Simulation summary

When a Si vacancy near the interface of SiO2 on Si0.75Ge0.25(001) strained to Si (8.9 Å into the Si0.75Ge0.25 from interface 2, at a site bonded to 1 Ge + 3 Si) is calculated with HSE (remark: one site in one model), the total spin magnetic moment (q = +2) is 0.00 Bohr magnetons and the shortest Si-Ge internuclear distance across the vacancy with the defect in charge state +2 is 3.10 Å.

When CH3NCH(ads) on Mo3Si(110) with Si termination is calculated with optB88-vdW//rev-vdW-DF2 (remark: the same calculation in rev-vdW-DF2 missed its lab check), the formation energy E_f with respect to gaseous CH4, NH3 and H2 is 1.87 eV.

We ran r²SCAN on a Ga atom (bonded to 5 O; 3.54 Å from the defect) at interstitial H (charge -1; as a hydroxyl; nearest metals In at 2.5 Å, In at 2.6 Å, In at 2.6 Å, Ga at 2.9 Å and In at 3.0 Å) in amorphous 1:2:1 indium-gallium-zinc oxide (remark: not checked against measurements; a learned potential made the glass; it may ionize in a larger cell; metals trap two of the electrons, and in HSE06 such forms are almost never as stable as charge +1; includes a lasting rearrangement of the glass; without the cell's charged background, about 0.2 eV higher per unit of positive charge; with the core hole its sign may differ) and found that its initial-state gallium 1s core-electron binding energy minus its mean value in the film without defects is 0.09 eV and its initial-state chemical shift of the Ga 1s XPS binding energy from the same atom's defect-free value is -0.02 eV.

When monoclinic (P21/c) HfO2 with Al on 6.25% of the cation sites and compensating vacancies on 1.56% of the O sites (clamped to the polar phase's (111) plane at +1% biaxial strain, in its own lowest orientation, one quasi-random Hf30Al2O63 cell) is calculated with r2SCAN+rVV10 (remark: the monoclinic phase is strongly distorted), the Z*(Al), mean is 3.28 e, the Z*(Hf), mean is 5.17 e and the Z*(O), mean is -2.57 e.

When layered hexagonal (held flat) GaN with Nd on 4.17% of the cation sites (stress-free, one quasi-random Ga46Nd2N48 cell) is calculated with r2SCAN+rVV10 (remark: not checked against measurements), the ΔE vs. wurtzite (B4) is 464.8 meV per formula unit.

We ran r²SCAN on Si–vacancy pair on the Zr sublattice in ZrSi2 [#63] (remark: this method missed its lab check on diffusion in compounds) and found that its effective defect formation energy in the stoichiometric compound at 300 °C is 2.80 eV.

We ran HSE on a Si atom (bonded to 2 Si at 2.35 Å and 2 Ge at 2.38 Å; 9.1 Å into the Si0.5Ge0.5 from the interface) in a stack of SiO2 on (001)-oriented Si0.5Ge0.5 strained to match the silicon lattice (remark: one small model of the interface; the alloy is an ordered stand-in) and found that its ground-state intrinsic atomic orbital charge q_IAO of Si is 0.05 e.

When a self-supporting film (orientation (100), thickness 1.46 nm) of AlPt [#198] (12 atomic layers, both surfaces Al/Pt-terminated and cut 0.92 Å above the next Al/Pt plane, T = 300 K, transport along the higher-conductivity in-plane <100> direction) is calculated with RPBE on rescaled r2SCAN geometries (remark: not checked against measurements), the Sharvin conductance per unit width is 5.02 G₀/nm, the ballistic conductance per unit area is 0.262 ×10¹⁵ S/m², the per-area ballistic conductance ratio (G/A)/(G/A)_bulk is 1.13 and the conductivity relative to bulk at the same constant relaxation time is 1.07.

We ran LDA on r2SCAN+rVV10 geometries on a slab model of the monoclinic ZrO2 (001) surface (P21/c, free-standing, 12 cation layers) (clean surface) (remark: not checked against measurements) and found that its surface energy γ (mean of both faces) is 1.84 J m⁻², its ΔE_tot w.r.t. the bulk P21/c phase is 257.1 meV per cation and its absolute value of the vacuum-level discontinuity across the film is 0.00 eV.

We ran r2SCAN-D4//ωB97X-D3(BJ) on gaseous NiCp2 (name: bis(cyclopentadienyl)nickel) (remark: a structure keeps a stray imaginary mode) and found that its adiabatic ionization energy is 6.15 eV.

We ran r2SCAN-D4//ωB97X-D3(BJ) on the gas-phase electron-impact dissociative ionization Al(OAc)3 + e⁻ → OAc⁺ (rearranged) + Al(OAc)2 + 2e⁻ (remark: not checked against measurements) and found that its thermochemical threshold at 0 K is 13.62 eV.

We ran r2SCAN + T-matrix and Boltzmann transport on Sc on Zn's site in wurtzite ZnO [P63mc] (charge +1, no free-carrier scattering, 1e20 defects/cm³) (remark: this method missed its lab check on dopants that give free carriers; the defect's scattering is probably a little low) and found that its mean phonon scattering rate at 1.5 THz due solely to defect-induced IFC changes is 2.3 ns⁻¹, its mean phonon scattering rate at 2 THz due solely to defect-induced IFC changes is 8.3 ns⁻¹, its mean phonon scattering rate at 3 THz due solely to defect-induced IFC changes is 17 ns⁻¹ and its mean phonon scattering rate at 4 THz due solely to defect-induced IFC changes is 10 ns⁻¹.

We ran ωB97X-D3(BJ) on the reactant complex of the gas-phase ligand exchange Zn(C2H5)2 + AlI3 → Zn(C2H5)I + Al(C2H5)I2 (singlet) and found that its Al-C internuclear distance for the bond formed in going from reactants to products is 3.07 Å and its Mayer bond order (MBO) of the Al–C bond created during the reaction is 0.03.

We ran ωB97M-V/SMD//B3LYP-D4 on the first transition state in the aqueous cleavage of the B-N bond of B(OH)2-NHBH2 (a cluster model of boron nitride) by water (3 further explicit waters, in pure water, associative path; at this point: B-O forms) and found that its B-N Wiberg bond order (bond to the leaving group) is 0.84, its central B atomic charge (IAO) is 0.87 e, its IAO partial charge of the leaving nitrogen atom is -0.81 e and its B-O Wiberg bond order (forming bond) is 0.35.

We ran LAK on r2SCAN geometries on Si-doped InGaZnO4 (R3m, 25% of Ga sites substituted, 3.1×10²¹ cm⁻³) (ordered uncharged dopants in a crystal with separate gallium and zinc layers, r2SCAN-optimized lattice of the undoped material, spin-orbit effects ignored) (remark: not checked against measurements) and found that its electron–dopant scattering potential (rms matrix element × cell volume) for states 1.12 Å⁻¹ apart and 2.69 eV from the band edge is 43 eV Å³.

We ran GGA-PBEsol on nitrogen at the coincidence-lattice interface of copper (111) with the titanium-terminated (111) face of TiN (1 solute per 0.66 nm², 4:3 surface unit cell match, twist angle 30°, TiN strain -2.4% and -2.4%) (remark: not checked against measurements; an idealized interface, with no sites tried inside the TiN) and found that its E_seg,min (from a bulk Cu interstitial site, negative if bound) is -3.01 eV.